DFT results

Ag2Pd9Y (space group P4/mmm) by r²SCAN -> worst-axis ρ0λ 15.8 ×10⁻¹⁶ Ω m²